Computed values

Formula; Space group; Functional; Result
C10H8O6Pb; C2/c; r2SCAN+rVV10; "average atomic basin volume of lead from Bader analysis 23.3 Å³; average atomic basin volume of hydrogen from Bader analysis 4.9 Å³; average atomic basin volume of carbon from Bader analysis 8.3 Å³; average atomic basin volume of oxygen from Bader analysis 15.2 Å³"
Li3Ni2(CO3)4; P1; HSE06; calculated direct band gap 1.63 eV
Cs2RbPuF6; Fm-3m; r2SCAN+U; V/N 24.0 A^3/atom
C14H14Mn2N2O16P2; P-1; r2SCAN+rVV10; "average atomic basin volume of nitrogen from Bader analysis 13.5 Å³; average atomic basin volume of hydrogen from Bader analysis 3.6 Å³; average atomic basin volume of manganese from Bader analysis 10.2 Å³; average atomic basin volume of carbon from Bader analysis 8.8 Å³; average atomic basin volume of phosphorus from Bader analysis 2.8 Å³; average atomic basin volume of oxygen from Bader analysis 16.2 Å³"
LaPd2In2; P2_1/m; r2SCAN; "unscreened Drude ħω_p 3.83 eV; lowest bare plasma energy over all polarisations 2.94 eV; lowest-energy plasmon 10.92 eV; LSPR quality factor −ε′/ε″ (λ = 633 nm) 0.51; αs (opaque sample) 39 %; visible transmittance T_vis at a film thickness of 10 nm 38 %"
Ba12Cl5F19; P-62m; HSE06; calculated band-gap energy 7.45 eV
CaIrZnSn; Cmc21; r2SCAN; "average Bader charge of Ca 1.39 e; average Bader charge of Ir -1.53 e; average Bader charge of Zn 0.13 e; average Bader charge of Sn 0.01 e"
C5H10N2O2; P2_1/c; r2SCAN+rVV10 shifted to the HSE06 gap; "direct absorption onset at α = 1 μm⁻¹ 6.06 eV; calculated optical absorption onset relative to Eg 0.25 eV; direct absorption onset at α = 10 μm⁻¹ 6.26 eV; α_dir(589 nm) 0.00 per μm; theoretical maximum power conversion efficiency of a 0.5 μm thick solar cell from direct absorption 0.0 %"